PbWSSe3 (Pm) by PET-MAD-S 1.6 (machine-learned potential) (remark: doubtful: it includes the strain energy of another functional's geometry) => formation energy -0.36 eV per atom
GaCuPd₄ (C2/m, monoclinic) by BEEF-vdW => formation energy -0.37 eV per atom
AlK₂F₆ (P3̄m1, trigonal) by WC => formation energy -2.92 eV per atom
Ni₂PtFe₂Mn (C2/m, monoclinic) by PET-OMat-S (machine-learned potential) => formation energy -0.12 eV per atom
La2Lu2In2O (I4/mmm) by HSE06 => formation energy -1.29 eV per atom
scandium aluminate (P2₁/m, monoclinic) by GAM => formation energy -2.77 eV per atom
CuPt₅P (P4/mmm, tetragonal) by SevenNet-l3i5 (machine-learned potential) => formation energy -0.26 eV per atom
SrS3 (P-421m) by MACE-MPA-0 (machine-learned potential) => formation energy -0.96 eV per atom
strontium hafnium sulfide (R3̄, rhombohedral) by r²SCAN => formation energy -2.07 eV per atom
SnSrSe₂ (Pmc2₁, orthorhombic) by vdW-DF => formation energy -1.45 eV per atom
Li5NCl2 (Immm) by LAK => formation energy -1.29 eV per atom
AlCu₄Y₅ (P4/mmm, tetragonal) by PBEsol => formation energy -0.26 eV per atom
Bi₂Ni₂Pd₂Zr₃Sb₂ (Pm, monoclinic) by PBEsol => formation energy -0.54 eV per atom
Ga₄InAu₂ (C2/m, monoclinic) by optB88-vdW (remark: doubtful: it includes the strain energy of another functional's geometry) => formation energy 0.01 eV per atom
HgAgRbSe₂ (I4̄m2, tetragonal) by mBEEF => formation energy -0.55 eV per atom
ScAuSn (P63/mmc) by revTPSS (remark: doubtful: it includes the strain energy of another functional's geometry) => formation energy -0.65 eV per atom
Zr2FeN (P63/mmc) by LDA => formation energy -0.96 eV per atom
Ga₆As₃Sb₂Bi (C2/m, monoclinic) by r²SCAN => formation energy 0.01 eV per atom
GaNiAgSc (F4̄3m, cubic) by HSE06 (remark: doubtful: it includes the strain energy of another functional's geometry) => formation energy -0.38 eV per atom
La₂MgSiS₆ (R3̄, rhombohedral) by HSE06 => formation energy -1.60 eV per atom
V₃Ta₃Ti₂ (Immm, orthorhombic) by r²SCAN => formation energy 0.05 eV per atom
Ga₅N₂Sb₃ (R3m, rhombohedral) by PET-OMat-S (machine-learned potential) => formation energy 0.18 eV per atom
ZnMgPb₂Se₄ (Pmmm, orthorhombic) by HSE06 (remark: doubtful: it includes the strain energy of another functional's geometry) => formation energy -0.63 eV per atom
Sr2PdAg (P4/mmm) by r²SCAN => formation energy -0.40 eV per atom
Sr₆SbP₅ (P31m, trigonal) by BLYP => formation energy -1.21 eV per atom
Sc₂STe₂ (Cm, monoclinic) by optB88-vdW (remark: doubtful: it includes the strain energy of another functional's geometry) => formation energy -1.38 eV per atom
LaAu2InO4 (C2/m) by r²SCAN => formation energy -1.75 eV per atom
WHfS₄ (C2/m, monoclinic) by BEEF-vdW => formation energy -1.01 eV per atom
AlB₄P₅ (R3m, rhombohedral) by MS-B86bl (remark: doubtful: it includes the strain energy of another functional's geometry) => formation energy -0.33 eV per atom
Mo₃C₂ (P4/mbm, tetragonal) by PET-MAD-S 1.6 (machine-learned potential) => formation energy 0.17 eV per atom; vs measured: Mo3C2 (phase not stated): formation enthalpy = -64 kJ/mol, or -0.133 eV/atom
BaTeP₂O₈ (C2/m, monoclinic) by MACE-MPA-0 (machine-learned potential) => formation energy -2.32 eV per atom
NbHf₃Se₇Te (P3m1, trigonal) by r2SCAN+rVV10 => formation energy -1.34 eV per atom